Computed values

1. GaN(10-10) fully covered with Ga-OH and N-H groups (one OH per top Ga, one H per top N), surface Ga atom (bonded to 4 N; 2.6 Å below the surface's top heavy atom; one of 6 alike): r²SCAN+rVV10 shortest bond length Ga-N 1.93 Å, longest bond length Ga-N 1.94 Å